Computed values

## YZrAl in P4/nmm, #129
MACE-MPA-0 (machine-learned potential) results
remark: without LO-TO splitting
highest-frequency Γ mode without LO–TO splitting: 218 cm-1

## Ga₂GeS in R3̄m, #166
PBEsol results
compression modulus: 70 GPa

## ZrO2 in C2/m, on the lattice of SnO2
PBEsol results
lowest zone-center optical phonon frequency (negative if imaginary): 106.1 cm-1
one-third of the trace of the high-frequency dielectric tensor: 4.306
mean long-wavelength refractive index: 2.075
experimental value: unstrained ZrO2 (phase not stated): electronic permittivity = 4.8 (refractive index squared), refractive index = 2.2 (at 633 nm)

## Sr₂Sc₃InO₈ in Cm, #8
r2SCANh results
remark: doubtful: it includes the strain energy of another functional's geometry
excess enthalpy over a mechanical mixture of Cmcm SrSc₂O₄ and Cmcm SrIn₂O₄: 7.709 meV per atom

## CdLa₂SiO₆ in R3̄, #148
LAK results
volume per atom: 12.7 Å^3/atom

## TaWIr₁₀ in C2/m, #12
r2SCAN+rVV10 results
volume per atom: 14.4 Å^3/atom

## Sc2CS in R3m, -1% biaxial strain in the (0001) plane
r²SCAN results
relative change in the (0001) interplanar spacing: 0.363 %

## YAgOSe in R3̄m, #166
PBEsol results
θD^el: 316.0 K

## AlRuAs in P4/nmm, #129
PBEsol results
lowest zone-center optical phonon frequency (negative if imaginary): 93.15 cm-1
phonon-limited basal-plane resistivity at 300 K: 58.49 μΩ cm
ρph(300 K) along c: 23.12 μΩ cm
e-ph coupling constant: 0.276
average distance an electron travels between collisions at 300 K: 8.826 nm

## TaNbN2 in Pmc21
r²SCAN results
average DOS within approximately ±0.2 eV of the Fermi level: 0.261 states/eV per atom

## Na2MgZrTe4 in P2/m
r²SCAN results
remark: without LO-TO splitting
highest-frequency Γ mode without LO–TO splitting: 231 cm-1

## YAgSe₂ in P4̄2₁m, #113
LDA results
electron effective mass: 0.34 m0